Q: What does SevenNet-0 (machine-learned potential) give for Ga replacing Au (GaAu) in tetragonal intermetallic CrPt6Au (P4/mmm) (1 in 4)?
A: The energy of substitution is -1.69 eV.